First-principles data

- Si-H-terminated α-cristobalite SiO2(101) (4.9 groups/nm²), MoOCl4 adsorbed, surface cell area 1.63 nm², p = 10 Pa: transition-state theory on r2SCAN+rVV10 (remark: not checked against measurements) log10(equilibrium coverage) of the molecularly adsorbed species at 250 °C, as a fraction of sites and with reactions neglected -8.8